Computed values

| formula | symmetry | case | theory | remark | computed band gap [eV] | measured |
|---|---|---|---|---|---|---|
| oxygen (O) | P4<sub>2</sub>/mnm, No. 136 | under 3 GPa pressure | ωB97X | - | 8.4 | - |
| IrCu<sub>4</sub>Ag | P3m1, No. 156 | - | PBEsol+SOC | - | 0.0 | - |
| Nb2WMo | Fm-3m | - | LDA+SOC | - | 0.0 | - |
| InPO | C2/m | - | HSE06+D3(BJ) | - | 1.2 | - |
| HfSn2SiO8 | Pmmm | - | WC | - | 1.9 | - |
| Ba<sub>2</sub>CdAs<sub>2</sub> | Ibam, No. 72 | in the unit cell of Ba<sub>2</sub>MgAs<sub>2</sub> | HSE06 hybrid DFT | - | 1.3 | - |
| Ti2ZnN | P63/mmc | - | optB88-vdW | - | 0.0 | - |
| In<sub>2</sub>Ti<sub>2</sub>O<sub>7</sub> | C2/m, No. 12 | (001)-plane biaxial strain: +2% | HSE06 hybrid DFT | - | 4.7 | - |
| Au<sub>3</sub>Li<sub>7</sub> | C2/m, No. 12 | in the unit cell of Au<sub>3</sub>Ag<sub>7</sub> | HISS | - | 0.0 | - |
| PbO | Amm2 | - | r2SCAN-L | - | 1.3 | PbO (α, P4/nmm): band gap 1.96 eV (direct) |
| MoTi<sub>3</sub>S<sub>4</sub>Se<sub>4</sub> | P3m1, No. 156 | - | rev-vdW-DF2 | - | 0.0 | - |
| Cs2PdF3Br | Amm2 | - | DD-r2SCANH | - | 5.6 | - |
| TiSn3S7Se | R3m | +2% uniaxial strain along [0001], other dimensions held | HSE06 hybrid DFT | - | 1.3 | - |
| D022 niobium trialuminide | - | (110)-plane biaxial strain: -2% | DFT-LDA | - | 0.0 | unstrained NbAl3 (phase not stated): band gap 0 eV (metallic, no gap) |
| barium iron tantalate (Ba<sub>2</sub>FeTaO<sub>6</sub>) | Fm-3m, No. 225 | ordered P4/mmm structure with 100% unlike-atom pairs | HSE06 hybrid DFT | not the ground state | 2.8 | - |
| Zr<sub>2</sub>NbMo<sub>3</sub> | R-3m, No. 166 | - | r2SCAN+rVV10 | - | 0.0 | - |